Task: estimate the r2SCAN+rVV10 result for Cr-substituted GaN in the layered hexagonal phase, kept flat, with Cr at 4.17% cation-site occupancy (zero stress, one Ga46Cr2N48 special quasirandom structure (SQS)).
Answer: effective coordination number of gallium 3.6, mean bond distance of Ga to its bonded neighbours 1.941 Å, effective coordination number of chromium 4.7, mean bond distance of Cr to its bonded neighbours 2.026 Å, effective coordination number of nitrogen 3.6 and mean bond distance of N to its bonded neighbours 1.944 Å

Q: What does r2SCAN+rVV10 give for Cr-substituted GaN in the rocksalt structure (Cr cation-site fraction 16.7%) (zero stress, one Ga40Cr8N48 special quasirandom structure (SQS)) (remark: an electronic state is unsure)?
A: The effective coordination number of gallium is 6.0, the mean bond distance of Ga to its bonded neighbours is 2.103 Å, the effective coordination number of chromium is 6.0, the mean bond distance of Cr to its bonded neighbours is 2.099 Å, the effective coordination number of nitrogen is 6.0 and the mean bond distance of N to its bonded neighbours is 2.102 Å.